First-principles data

According to vdW-DF2, (3-aminopropyl)triethoxysilane adsorbed on bare Co(0001) (adsorbed without dissociation, 0.68/nm²) (remark: at best metastable, as a reacted form is lower in r2SCAN+rVV10) has a shortest bond from adsorbate N to surface Co of 2.21 Å.
At the scalar-relativistic r²SCAN level, the lanthanum–tungsten neutral-atom pair in isolation (unrestricted formalism, lowest electronic state obtained) shows a net number of unpaired spins (0.9 Å apart) of 1, a net number of unpaired spins (1 Å apart) of 1, a net number of unpaired spins (1.1 Å apart) of 1, a net number of unpaired spins (1.2 Å apart) of 1, a net number of unpaired spins (1.3 Å apart) of 1 and a net number of unpaired spins (1.4 Å apart) of 1.
At the HISS level, V_O + 2H defect complex in low-density amorphous InGaZnO₄ (5.53 g cm⁻³) (remark: a learned potential made the glass; not checked against measurements) shows a standard deviation over sites of the reaction energy per H of filling the vacancy from H2 gas (charge 0 when empty and 0 when filled, Fermi level at the conduction band minimum) of 0.36 eV and a standard deviation over sites of the reaction energy per H of filling the vacancy from H2 gas (charge +2 when empty and 0 when filled, Fermi level at the conduction band minimum) of 0.42 eV.
According to HSE06 on r²SCAN geometries, a Zn atom (neighbours O at 1.89, 1.94 and 2.03 Å; nearest metal Zn at 2.83 Å; 1.94 Å from the defect) at an O vacancy (charge +1; the missing O was bonded to 1 Ga and 2 Zn; nearest metals Ga at 1.8 Å, Zn at 1.9 Å, Zn at 2.0 Å, Zn at 3.2 Å and Ga at 3.2 Å) in amorphous Ga-Zn-O with Ga:Zn = 1:5 (remark: not checked against measurements; a learned potential made the glass; the isotropic part lacks core polarization; this form is never the stable one in HSE06) has an isotropic ⁶⁷Zn hyperfine coupling of 124 MHz, a principal ⁶⁷Zn hyperfine value (smallest in size) of 116 MHz, a principal ⁶⁷Zn hyperfine value (middle in size) of 119 MHz and a principal ⁶⁷Zn hyperfine value (largest in size) of 138 MHz.
According to r2SCAN, V_O in a-Ga-Zn-O (Ga:Zn = 5:1) (remark: a learned potential made the glass; not checked against measurements; the RPA puts such levels lower in energy) has a standard deviation over sites of the transition level (+2/0) of 0.29 eV, a standard deviation over sites of the transition level (+2/0, after any downhill hop at each charge) of 0.30 eV and a standard deviation over sites of the transition level (+2/0, with both charges kept at one site) of 0.29 eV.
At the HSE06//r²SCAN+rVV10 level, the removal of one surface atom as GaF3(g) on GaN(0001) with 75% of the surface Ga atoms terminated by NH₂ and 25% by NH₃, after replacement of 2.9 NH₂/nm² with F (A = 1.05 nm² per surface cell) (remark: not checked against measurements; an upper bound; the polar slab has an unscreened field) shows a removal energy (at the easiest site found, with any ligands taken from the surface) of 7.98 eV.
According to harmonic transition-state theory on optB88-vdW//rev-vdW-DF2, the reaction HN(CH3)2* → N(CH3)2* + H* on Si-terminated C49-TiSi2(021) (axes a < c < b) (remark: the same calculation in rev-vdW-DF2 missed its lab check on barriers) has a log10 of the forward rate constant in s⁻¹ (200 °C) of 4.4, a log10 of the forward rate constant in s⁻¹ (300 °C) of 5.9, a log10 of the forward rate constant in s⁻¹ (400 °C) of 6.9, a log10 of the backward rate constant in s⁻¹ (300 °C, per site at unit coverages) of 1.2 and a log10 of the reaction probability per collision from the gas (300 °C) of -1.7.
At the HISS level, an undercoordinated C atom with three Si neighbours near the interface of 4H-SiC/SiO₂ on the polar faces of the 4H-SiC (0.8 Å into the 4H-SiC from interface 2, the C face, (000-1), of 4H-SiC against SiO2, total charge +1, reaction: among the atoms of C-H + H in a bond of the channel, a step that breaks C-H and Si-H and forms C-H and C-Si) (remark: one path at one site in one model; a more direct path may be much lower; the same calculation in HSE06 missed its lab check) shows an energy of the transition state relative to the neutral dangling bond alone, H2 in the gas and a hole at the valence edge of 4H-SiC of -1.12 eV.
According to r²SCAN with semicore states, an O atom (bonded to 4 Zn at 1.91 to 2.20 Å) in amorphous In-Zn-O with In:Zn = 1:2 (undefected host, quenched structure no. 1) (remark: such values missed their lab check; a learned potential made the glass) has a quadrupole coupling C_Q of ¹⁷O of 2.56 MHz.
At the RPBE//rev-vdW-DF2 level, Ti(NH₂)I₄ adsorbed on TiN(100) exposing both N and Ti atoms (remark: the same calculation in rev-vdW-DF2 missed its lab check) shows a formation energy (against Ti(s), HI(g), NH3(g) and H2(g)) of -6.13 eV.
At the r²SCAN + spin-orbit coupling + Boltzmann transport with a constant mean free path level, MgZn2-type KPb₂ (r2SCAN-relaxed structure) (remark: not checked against measurements) shows a transverse orbital magnetoresistance Δρ/ρ (averaged over three axes, with field times mean free path at 100 T nm) of 2.6 %, a transverse orbital magnetoresistance Δρ/ρ (averaged over three axes, with field times mean free path at 1000 T nm) of 61 %, a longitudinal orbital magnetoresistance Δρ/ρ (averaged over three axes, with field times mean free path at 100 T nm) of 0.70 % and a longitudinal orbital magnetoresistance Δρ/ρ (averaged over three axes, with field times mean free path at 1000 T nm) of 15 %.
According to ωB97M-V//ωB97X-D3(BJ), gas-phase bond cleavage in SnCl₃⁻ yielding SnCl₂ + Cl⁻ (remark: not checked against measurements) has a dissociation energy at 0 K of 2.35 eV.
At the r²SCAN with a full core hole level, an O atom (neighbours Ga at 1.86 Å (which has 4 O), Ga at 1.90 Å (4 O), In at 2.18 Å (5 O); 2.46 Å from the defect) at an O vacancy (charge 0; the missing O was bonded to 3 In; nearest metals In at 1.6 Å, In at 2.0 Å, In at 2.2 Å, Ga at 3.0 Å and Zn at 3.2 Å) in amorphous InGaZnO_x (In/Ga/Zn molar ratio 4/2/3) (broadened by 1 eV, energy scale aligned to the experimental peak of ZnO) (remark: not checked against measurements; a learned potential made the glass) shows a peak cross-section of the O K-edge absorption (1st of 2 peaks) of 1.05 Mb and a peak cross-section of the O K-edge absorption (2nd of 2 peaks) of 1.00 Mb.
According to ωB97M-V//ωB97X-D3(BJ), the gas-phase ion-pair formation e⁻ + InCl2(OPh) → InCl2⁻ + OPh⁺ + e⁻ (remark: not checked against measurements) has a thermochemical threshold energy at 0 K of 7.47 eV.
According to optB88-vdW//rev-vdW-DF2, the reaction Ta((CH3)3CN)(N(CH3)2)2(NH2)* → Ta((CH3)3CN)(HN(CH3)2)(N(CH3)2)(NH)* on N-terminated ε-TaN(10-11) (remark: this method puts whole depositions too far uphill) has a reaction energy (each species adsorbed separately) of -0.43 eV.
At the transition-state theory on optB88-vdW//r²SCAN+rVV10 (no better than guessing on published processes) level, the initial uptake of Mo(C6H6)2 after the inhibitor (dimethylamino)trimethylsilane (100 Pa; a full layer wherever it stays) on bare Mo(110) surface relative to amorphous SiO₂ with 4.1 OH nm⁻² (precursor pressure of 10 Pa) (remark: r2SCAN+rVV10 missed its lab check on sticking probabilities; first steps on ideal surfaces, not a film's selectivity; one patch of a glass that a learned potential made; the slab has a lower form; this approach missed its lab check on selectivity; uptake on Mo(110) is rough; uptake on SiO2 is rough) shows a log10 of the uptake rate on Mo(110) over that on SiO2 (150 °C) of 26.5.
At the RPBE//rev-vdW-DF2 level, CH₂CH(a) → CH₂(a) + CH(a), RhAl(110), Al/Rh termination (remark: the saddle has no imaginary mode on a rigid slab) shows an activation barrier from the adsorbed reactant of 1.68 eV.
According to PBE0-D3(BJ)//ωB97X-D3(BJ), the gas-phase reaction MoO2Br2 + Si(OH)(OSiH3)3 → MoO2(OH)Br + SiBr(OSiH3)3 (second reactant: a molecular model of a lone silanol; surface modeled: silica) (remark: not checked against measurements) has an activation enthalpy at 298 K (from separated reactants, singlet path) of 74.2 kJ/mol.
At the r²SCAN-D4//ωB97X-D3(BJ) level, the gas-phase dissociative ionization e⁻ + SnCl4(SMe2) → SnCl4 + Me2S⁺ + 2 e⁻ (remark: not checked against measurements) shows a thermochemical threshold energy at 0 K of 8.94 eV.
According to RPBE//rev-vdW-DF2, an adlayer of atomic H on Ni/Si-terminated NiSi(010) (axes b < a < c) (1.16 nm² cell) (remark: not checked against measurements; the surface itself rearranges; at best metastable in rev-vdW-DF2; may be far too high, as forms that rebuild the surface were set aside) has a mean formation energy per adsorbate (20.8 per nm², against H2(g)) of 0.07 eV.
At the PBEsol on r²SCAN geometries level, nitrogen interstitial at a coherent twin boundary (CTB) lying on (112) in Mo (space group Im3̄m) (remark: not checked against measurements; may not be converged with the cell's size) shows a segregation energy (on the lowest site in the fault, negative if bound) of -1.372 eV.
At the r²SCAN+rVV10 level, polar Pca2₁ Hf₀.₅Zr₀.₅O₂ containing Gd on 12.5% of cation sites together with compensating O-site vacancies on 3.12% of O sites ((111) film, 0% biaxial strain, one Hf₁₄Zr₁₄Gd₄O₆₂ SQS) shows a mean Born effective charge of Gd of 4.01 e, a mean Born effective charge of Hf of 5.17 e, a mean Born effective charge of Zr of 5.28 e and a mean Born effective charge of O of -2.62 e.
According to HSE06, NiSi2 (space group Fm-3m) (r2SCAN structure) has a ballistic conductance per area (across the (001) plane) of 0.500 ×10¹⁵ S/m², a ballistic conductance per area (across the (110) plane) of 0.535 ×10¹⁵ S/m² and a ballistic conductance per area (across the (111) plane) of 0.569 ×10¹⁵ S/m².
At the LDA level, Ge-doped tetragonal Hf₀.₅Zr₀.₅O₂ (P42/nmc) with 6.25% of the cation sites substituted (polar-phase (111) in-plane lattice, ε∥ = -3%, this phase in its lowest-energy epitaxial orientation, single quasirandom Hf₁₅Zr₁₅Ge₂O₆₄ supercell) (remark: the same calculation in r2SCAN+rVV10 missed its lab check; the tetragonal cell is distorted, and is tetragonal only on average) shows an energy relative to the antipolar Pbca film of -35.0 meV per formula unit.
According to PBEsol ΔSCF on r²SCAN+rVV10 geometries, a C atom (in C6H19N3Si; bonded to 3 H and N; one of 6 alike) of reacted SiH(NMe2)3 (rearranged) on Ir(111), with a quarter layer of O in fcc hollows (2×2) (coverage 0.98 per nm²) (remark: not checked against measurements; other products may be lower) has a core-level C 1s binding-energy shift (relative to C bonded to 3 H and N in gaseous SiH(NMe2)3, after adding the adsorbate-free surface's work function) of 0.17 eV.
At the a mean-field microkinetic model on rev-vdW-DF2 (worse than guessing on published processes) level, thermal ALD of CuAl2 on Al-terminated θ-CuAl2(001) from [Cu(iPr-amd)]2, then Al(N(CH3)2)3, then H2 (doses: 10 Pa for 2 s then 100 Pa for 10 s then 100 Pa for 10 s, with 5 s purges, iPr-amd: N,N'-diisopropylacetamidinate) (remark: this model missed its lab check; the precursor already loosens a ligand as it lands; the model has no sink for the precursor's carbon, so any that stays limits growth; saturation is unsure, as dense layers rebuild the surface; self-limited growth, off the film's composition, with solid C favoured; may be a numerical spike; the cycles swing, perhaps falsely, and their mean is taken) shows a net Al growth per cycle (200 °C) of 1.2 atoms/nm² and a net Cu growth per cycle (200 °C) of 1.1 atoms/nm².
At the ωB97M-V//ωB97X-D3(BJ) level, the gas-phase dissociative ionization e⁻ + GaMe2 → GaMe + CH3⁺ + 2 e⁻ (remark: not checked against measurements) shows a thermochemical threshold energy at 0 K of 11.10 eV.
At the PBEsol level, polar orthorhombic Hf₀.₅Zr₀.₅O₂ with Ce substituting for 6.25% of the cations (Hf₁₅Zr₁₅Ce₂O₆₄ SQS (one configuration), (111) film, in-plane strain -2% biaxial, single domain, long axis labelled 1, polarization axis labelled 3 with its sense taken from the fluorite parent) (remark: not checked against measurements) shows an elastic constant C11 of 406 GPa, an elastic constant C22 of 396 GPa, an elastic constant C33 of 378 GPa, an elastic constant C23 of 141 GPa, an elastic constant C13 of 139 GPa and an elastic constant C12 of 174 GPa.
At the LAK ΔSCF on r²SCAN geometries level, an O atom (bonded to 1 Ti at 1.80 Å and 2 Hf at 2.10 to 2.50 Å; 2.8 Å from the defect's centre; 1.9 Å into the amorphous HfO2 from the electrode's outer plane) at O on N's site (in the electrode's outer plane) in a stack of amorphous HfO₂ capacitor with TiN(001) electrodes and 5.2 excess O atoms per nm² (remark: atoms' shifts narrowly missed their lab check; one small model of the interface; the stack has a lower, rebuilt form; the shift's zero is unsure by a few tenths of an eV) shows a core-level O 1s binding-energy shift (relative to the mean line 3 to 5.5 Å from the metal in the amorphous HfO2 without the defect) of -0.29 eV.
According to harmonic transition-state theory on rev-vdW-DF2, AlH(CH₃)₂* dissociation to Al(CH₃)₂* and H* on the Al/Sc-terminated Al₃Sc(111) surface at a preadsorbed Al coverage of 16.4 nm⁻² (lateral cell area: 1.16 nm²) (remark: this method missed its lab check on clean surfaces' barriers; the surface itself rearranges; the layer rearranges into a lower form than its reference; an adsorbed state may be short-lived; the barrier may be too high, as the path starts above the reactants' lowest state; counts from the reactant's rearranged layer) has a log10 of the forward rate constant in s⁻¹ (200 °C) of 8.8, a log10 of the forward rate constant in s⁻¹ (300 °C) of 9.6, a log10 of the forward rate constant in s⁻¹ (400 °C) of 10.2 and a log10 of the backward rate constant in s⁻¹ (300 °C, per site at unit coverages) of 10.4.
At the r²SCAN+rVV10 level, Y-doped antipolar orthorhombic Pbca ZrO₂ with 6.25% Y on the cation sites and 1.56% charge-compensating O vacancies on the O sites (polar-phase (001) in-plane lattice, ε∥ = 0%, this phase in its lowest-energy epitaxial orientation, single quasirandom Zr₃₀Y₂O₆₃ supercell) shows a volume per cation site of 33.89 Å³ and a mean in-plane stress (positive if tensile) of -1.0 GPa.
At the r²SCAN+rVV10 level, a Si dangling bond (backed by two Si and one O) near the interface of HfSiO4 on Si(001) (0.6 Å into the Si from interface 2, the lower (001) face of Si against HfSiO4, total charge 0, reaction: Si• + H2O → Si-OH + H) (remark: one path at one site in one model; the bonds that change differ from those named; the released atom ends up bonded, not free; not checked against measurements) shows an energy of the transition state relative to the neutral dangling bond alone and H2O in the gas of -0.03 eV.